With rev-vdW-DF2, we obtain for OH on NiSi(111) with mixed Ni/Si termination (supercell area of 1.16 nm²) (remark: the surface itself rearranges) a Φ at 12.1 adsorbates per nm² of 5.00 eV and an average Bader charge per adsorbate at a coverage of 12.1 nm⁻² of -0.80 e.
With r2SCAN with a full core hole, we obtain for an O atom (neighbours Ga at 1.94 Å (which has 5 O), Zn at 2.00 Å (5 O), In at 2.10 Å (5 O)) in amorphous In-Ga-Zn oxide (In:Ga:Zn = 2:1:1) (defect-free, quenched sample 1, 1 eV broadening, energy scale calibrated to ZnO's measured peak) (remark: such values missed their lab check; a learned potential made the glass) an onset energy of the oxygen K-edge NEXAFS spectrum at the 0.25 Mb level of 531.88 eV, an O K-edge XAS intensity-weighted average energy (IWAE, 528–548 eV) of 538.31 eV, an oxygen K-edge absorption peak energy (1st of 3 peaks) of 534.3 eV, an E_peak (O K-edge XAS, 2nd of 3 peaks) of 538.0 eV and a position of the 3rd of 3 oxygen K-edge X-ray absorption peaks of 543.2 eV.
With DFT-HSE06, we obtain for a vacancy of C in 4H-SiC [P63mc] (on the quasi-cubic site of C, net spin 1 μB at charge +1 and 0 μB at charge 0, in a metastable form at charge 0) (remark: from an extrapolated curve; such barriers missed their lab check, and real ones can be far lower) a classical e⁻ capture barrier (CCD curve crossing, q_initial = +1) of 0.29 eV.
With HSE06 on r2SCAN+rVV10 geometries, we obtain for wurtzite AlN with In on 8.33% of the cation sites ((0001) film at -1% biaxial strain, one quasi-random Al44In4N48 cell, uniform polarization reversal through the layered hexagonal structure) (remark: not checked against measurements) an energy barrier for polarization reversal of 548.3 meV per formula unit.
With RPBE, we obtain for substitutional vanadium in hcp Co [No. 194] (remark: this method missed its lab check) a change in defect formation energy at -1.5% volumetric strain under hydrostatic deformation of 19 meV, a change in defect formation energy at +1.5% volumetric strain under hydrostatic deformation of -20 meV, a ΔE_f at -2% biaxial strain in the (001) plane of 55 meV, a ΔE_f at +2% biaxial strain in the (001) plane of -65 meV, a formation energy relative to the unstrained crystal at -1% strain under [100] uniaxial stress of 8 meV and a formation energy relative to the unstrained crystal at +1% strain under [100] uniaxial stress of -8 meV.
With optB88-vdW//r2SCAN+rVV10, we obtain for (cyclopentadienyl)trimethoxohafnium adsorbed on O-terminated TiN(111) with 1 ML O on the sites of the next N layer and H on 1/3 of the O atoms (surface cell area 0.93 nm²) (remark: not checked against measurements; crowded by its periodic images) an adsorption energy of the intact molecule, negative when bound of -1.67 eV.
With rev-vdW-DF2, we obtain for the band of the bend of OH bonded to Si (mixed with the Si-O stretch of OH bonded to Si; the 2nd highest in wavenumber of 3 such; 4 modes per cell) at the reacting site after the step Hf-O-H* + ZrCl4 → Hf-O-ZrCl3* + HCl (earlier: HfCl4 binds at O-H and loses Cl as HCl, then H2O replaces the grafted group's Cl with OH, releasing HCl (three times)) on α-cristobalite SiO2(101) with 4.9 single silanols per nm² (1.6 nm² cell) (remark: not checked against measurements; the product may have lower forms) an I_IR per cell (E ⊥ surface) of 160 km/mol.
Calculations on a free-standing (110) film of 12 cation layers cut from rock salt (Fm-3m) AlN (bare) with r2SCAN+rVV10 (remark: not checked against measurements) yield a mean cation–anion bond length in cation layer 1 (numbered from the surface, average of the two faces) of 1.958 Å, a mean cation–anion bond length in cation layer 2 (numbered from the surface, average of the two faces) of 1.995 Å, a mean cation–anion bond length in cation layer 3 (numbered from the surface, average of the two faces) of 2.016 Å, a mean cation–anion bond length in cation layer 4 (numbered from the surface, average of the two faces) of 2.013 Å, a mean cation–anion bond length in cation layer 5 (numbered from the surface, average of the two faces) of 2.015 Å and a mean cation–anion bond length in cation layer 6 (numbered from the surface, average of the two faces) of 2.015 Å.
Calculations on one Ar atom in a-SiC:H with 42 at.% H (modeled as Si40C44H60) (lowest-energy interstitial site of one cell, centre 2.14 Å from the nearest pristine host atom, shortest contact with the host Ar···H 2.22 Å) with rev-vdW-DF2 on r2SCAN+rVV10 geometries (remark: not checked against measurements; the glass is a bond-switching model) yield a solution energy (relative to the free gas, negative if bound) of 0.44 eV.
Calculations on the reaction SiH2(g) → SiH2* (addition to dangling bonds; the Si atom bridges the two sites) at neighbouring atoms of two dimers in one row (bare Si and bare Si) on adsorbate-free Si(001)-(2×1) (2.36 nm² supercell) with RPBE//r2SCAN+rVV10 (remark: not checked against measurements; a state with two lone dangling bonds may have a lower, spin-polarized form; a structure isn't fully relaxed) yield a ΔE_rxn from the separated reactants to the product of -2.77 eV.
Calculations on a freestanding [100]-oriented nanowire, 1.32 nm in diameter, of Nb [No. 229] (25 atoms per period) with RPBE on rescaled r2SCAN geometries (remark: functionals differ widely on its moments) yield an electronic density of states at the Fermi energy, N(E_F) of 1.70 states/(eV atom).
Calculations on Mg2Ni3Si [R-3m] (r2SCAN structure) with PBEsol + Boltzmann transport with a constant mean free path (remark: not checked against measurements) yield a transverse orbital magnetoresistance Δρ/ρ at Bλ = 100 T nm (averaged over three axes) of 2.6 %, a transverse orbital magnetoresistance Δρ/ρ at Bλ = 1000 T nm (averaged over three axes) of 76 %, an orbital magnetoresistance with field parallel to current (average of three axes, B times mean free path = 100 T nm) of 1.4 % and an orbital magnetoresistance with field parallel to current (average of three axes, B times mean free path = 1000 T nm) of 35 %.
Calculations on the reaction Si-N + HF → Si-F + H-N of one molecule with one Si-N bond in a-SiCN:H with 39 at.% H (modeled as Si36N22C28H54) (at one 1.76 Å bond picked for a low transition state, with the attacked Si bonded to 1 H, 1 N and 2 C, and the leaving N to 3 Si at angles of 106° and 117° to the bond, in the product) with r2SCAN+rVV10 (remark: the glass is a bond-switching model) yield a r(Si_attacked–N_leaving) of 2.96 Å, a d(Si–F) between the attacked atom and the F from the molecule of 1.63 Å, a distance between the attacking molecule's fluorine and the transferring hydrogen of 3.02 Å and a distance between the leaving N and the transferred H of 1.01 Å.
With HSE06 ΔSCF on r2SCAN+rVV10 geometries, we obtain for a surface O atom (bonded to 3 Hf, and to Hf of the adsorbate; 1.2 Å below the adsorbate-free surface's top heavy atom) beside the adsorbed product of the step (O)2Hf(NMe2)2* + H2O → (O)2Hf(NMe2)(OH)* + HNMe2 (earlier: Hf(NMe2)4 binds at O-H and loses NMe2 as HNMe2, then the grafted group loses NMe2 as HNMe2 to another O-H) on monoclinic HfO2(-111) hydroxylated to 2.3 bridged and 2.3 terminal OH groups/nm² (adsorbed at a surface density of 0.76 × 10¹⁴ per cm²) (remark: its lab check passed, but had no case like this; the product may have lower forms) an O 1s BE (vs. E_vac of the adsorbate-free surface, one-point calibration to experiment) of 535.17 eV and an O 1s binding energy shift relative to the substrate peak of -0.03 eV.
With r2SCAN on PBEsol geometries, we obtain for a random distribution of Cl on the N sublattice of HfN [No. 225] (12% of N sites, equivalent to 5.8 per 100 total lattice sites) an approximate relative contribution of hafnium to the PDOS at E_F of 84 %, an approximate relative contribution of nitrogen to the PDOS at E_F of 15 % and an approximate relative contribution of chlorine to the PDOS at E_F of 1 %.
With LAK on r2SCAN geometries, we obtain for a Ga atom (bonded to 5 O; 3.50 Å from the defect) at interstitial H (charge -1; as H on metal; nearest metals Zn at 1.8 Å, In at 2.0 Å, In at 2.1 Å, Zn at 3.2 Å and In at 3.3 Å) in amorphous InGaZnO_x (In/Ga/Zn molar ratio 10/1/1) (remark: such values missed their lab check; a learned potential made the glass; usually not the lowest form at this charge) a ⁷¹Ga NMR quadrupolar coupling parameter C_Q of 21.7 MHz.
With scalar-relativistic Hartree-Fock, we obtain for an isolated neutral Co–Y atom pair (lowest state found, E(AB) − E(A) − E(B)) (remark: not checked against measurements) a pair interaction energy at an interatomic distance of 0.6 Å of 955.6 eV, a pair interaction energy at an interatomic distance of 0.7 Å of 537.1 eV, a pair interaction energy at an interatomic distance of 0.8 Å of 298.6 eV, a pair interaction energy at an interatomic distance of 0.9 Å of 172.9 eV, a pair interaction energy at an interatomic distance of 1 Å of 104.1 eV and a pair interaction energy at an interatomic distance of 1.1 Å of 64.56 eV.
Calculations on the gas-phase electron–WCl3 collision process yielding the WCl2⁺ fragment ion, a neutral Cl atom and 2 free electrons with B2GP-PLYP-D3(BJ)//ωB97X-D3(BJ) (remark: not checked against measurements) yield a thermochemical threshold E_th(0 K) of 12.41 eV.
Calculations on one H2 molecule in BPSG dielectric containing three boron and two phosphorus atoms per 14 silicon atoms (represented by Si28B6P4O75) (lowest-energy interstitial site of one cell, centre 2.98 Å from the nearest pristine host atom, shortest contact with the host H···O 2.73 Å, static configuration) with r2SCAN+rVV10 (remark: the glass is a bond-switching model) yield a highest harmonic normal-mode frequency of the gas species with the glass network fixed of 4350 cm^-1, a 2nd highest harmonic frequency of the guest (host atoms fixed) of 270 cm^-1, a harmonic vibrational frequency of the guest's 3rd highest mode with the glass atoms frozen of 250 cm^-1, a 4th highest guest harmonic frequency in the frozen-host approximation of 190 cm^-1 and a 5th highest guest harmonic frequency in the frozen-host approximation of 170 cm^-1.
With DFT-r2SCAN, we obtain for Se on Ru's site at the top of the slip by 1/3[1-100] on (0001) in Ru [P63/mmc] (remark: not checked against measurements; the reference site may not be converged) a ΔE_seg (site adjacent to the fault plane, nearest position, negative = segregation favored) of -0.875 eV and a change in fault energy per 1% of sites, estimated for a dilute random solid solution of -42.7 mJ/m².
With ωB97M-V//PBE0-D3(BJ), we obtain for the gas-phase reaction MoCl5(NMe2) → MoCl5 + NMe2 (remark: not checked against measurements; unsure, as CCSD(T) disagrees; spin-contaminated) a bond strength as the dissociation enthalpy at T = 298 K of 110.4 kJ/mol, a Gibbs free energy of reaction at 298 K and 1 bar of 55 kJ/mol, a Gibbs free energy of reaction at 500 K and 1 bar of 16 kJ/mol and a Gibbs free energy of reaction at 700 K and 1 bar of -22 kJ/mol.
With r2SCAN+rVV10 on rev-vdW-DF2 geometries, we obtain for an ordered monolayer of the carboxylic acid C11H5F17O2 (R-COOH → RCOO* + ½ H2, R = 1H,1H,2H,2H-perfluorodecyl) on bare Cu(111) (remark: this kind of calculation missed its lab check) a most favourable monolayer density in terms of energy per molecule (of 2.6, 3.04 and 3.64) of 3.64 molecules/nm².
With DFT (LDA), we obtain for 6.25 cat.% La + 3.12 cat.% Ge co-doped tetragonal ZrO2 (P42/nmc) with compensating O vacancies on 1.56% of O sites (fully relaxed, single Zr29La2GeO63 SQS) (remark: not checked against measurements) a direction-averaged optical permittivity of 5.47.
With scalar-relativistic Hartree-Fock, we obtain for an isolated neutral Ga–Pt atom pair (lowest state found, E(AB) − E(A) − E(B)) (remark: not checked against measurements; lacks spin-orbit coupling, which matters here) a pair interaction energy at an interatomic distance of 1.6 Å of 10.21 eV, a pair interaction energy at an interatomic distance of 1.8 Å of 2.578 eV and a pair interaction energy at an interatomic distance of 2 Å of -0.254 eV.
Calculations on Ta at the Σ13 (510)[001] symmetric tilt grain boundary in bcc Mo (areal solute density 1/0.76 nm⁻²) with DFT-PBEsol (remark: only its sign in r2SCAN was checked against measurements) yield a Rice-Wang strengthening energy per solute atom (positive = strengthening, negative = embrittling), solute in its most stable site on either fracture surface of 0.45 eV.
Calculations on an isolated neutral Pt–Pb atom pair (lowest-energy state found, zero impact parameter, as a function of c.m. collision energy) with scalar-relativistic LDA (remark: not checked against measurements) yield a minimum approach distance at an energy of 300 eV of 1.053 Å, a minimum approach distance at an energy of 1000 eV of 0.800 Å and a minimum approach distance at an energy of 3000 eV of 0.601 Å.
With DFT-HSE06, we obtain for P on Al's site in α-Al2O3 [R-3c] (charge -1, spin 1/2, about C3 symmetry, nucleus: P with 3 O at 1.88 to 1.90 Å, part of the defect and with the most spin) (remark: the isotropic part lacks core polarization) a ³¹P Fermi contact hyperfine constant of -232 MHz and an axial hyperfine parameter b of phosphorus-31 (with A∥ = a + 2b) of 337 MHz.
Calculations on a Si monovacancy (V_Si) in zircon-type HfSiO4 (M_tot = 2 μ_B at q = -2, M_tot = 1 μ_B at q = -3) with HISS (remark: one charge is never the lowest (negative U); the spin is unsure; from an extrapolated curve; such barriers missed their lab check, and real ones can be far lower) yield a classical e⁻ capture barrier (CCD curve crossing, q_initial = -2) of 1.50 eV and a classical hole capture barrier at charge -3 from the configuration coordinate diagram of 0.52 eV.
Calculations on 12.5 cat.% La + 6.25 cat.% Ti co-doped tetragonal HfO2 (P42/nmc) with compensating O vacancies on 3.12% of O sites (fully relaxed, single Hf26La4Ti2O62 SQS) with r2SCAN+rVV10 (remark: not checked against measurements; the tetragonal cell is distorted, and is tetragonal only on average) yield a direction-averaged optical permittivity of 4.77.
Calculations on an O atom (bonded to 1 In and 2 Ga at 1.85 to 2.19 Å) in underdense amorphous InGaZnO4 of density 5.53 g/cm³ (quenched structure 1, no defects) with HSE06 on r2SCAN geometries (remark: such values missed their lab check; a learned potential made the glass) yield a C_Q(¹⁷O) of 7.10 MHz.
Calculations on gaseous GeHMeCl (name: chlorohydrido(methyl)germanium) with CCSD(T)//ωB97X-D3(BJ) (remark: not checked against measurements) yield a vertical ionisation energy (VIE) of 8.44 eV, an IE_ad of 7.41 eV, an E(neutral) − E(anion) with both at the neutral equilibrium geometry of 1.37 eV, an adiabatic electron affinity of 2.15 eV and a negative-ion vertical detachment energy of 2.79 eV.
With harmonic transition-state theory on r2SCAN+rVV10//rev-vdW-DF2, we obtain for CCHCHCCCHCC* → CCHCHCCCHC* + C* on Ir(211) (remark: the same calculation in rev-vdW-DF2 missed its lab check on barriers) a log10 of the rate constant of the forward reaction in s⁻¹ at 200 °C of -1.3, a log10 of the rate constant of the forward reaction in s⁻¹ at 300 °C of 1.3, a log10 of the rate constant of the forward reaction in s⁻¹ at 400 °C of 3.2 and a common logarithm of the rate constant of the back reaction in s⁻¹ per site, at 300 °C and unit coverages of -0.8.